compound	space group	system	method	minimum Co–As interatomic distance in charge state +2 [Å]	minimum Co–Al interatomic distance in charge state +1 [Å]
InAl3As4	No. 215	interstitial Co, ordered alloy	DD-RSH-CAM	2.49	2.57